{"formula": "4H-SiC", "case": "substitutional Ge impurity at the Si site neighboring a C vacancy (GeSi–VC), 4H polytype, charge -1, spin 1/2, on the hexagonal site of C and the hexagonal site of Si, about C1 symmetry, nucleus: Si with 3 C at 1.91 to 2.02 Å and 1 Si at 2.56 Å, 2.96 Å from the atom with the most spin", "xc": "r²SCAN on HSE06 geometries", "integrated spin magnetization in the atom's Voronoi volume [electrons]": 0.074}
{"formula": "c-Si", "case": "single vacancy neighboring a H interstitial defect (V_Si–Hᵢ), charge 0, spin 1/2, about Cs symmetry, nucleus: Si with 4 Si at 2.35 to 2.36 Å, 5.89 Å from the atom with the most spin", "xc": "hybrid DFT (HSE06)", "integrated spin magnetization in the atom's Voronoi volume [electrons]": 0.015, "Ns↑ − Ns↓ in the atom's PAW sphere [electrons]": 0.001, "site-projected net spin of p character (PAW sphere) [electrons]": 0.006}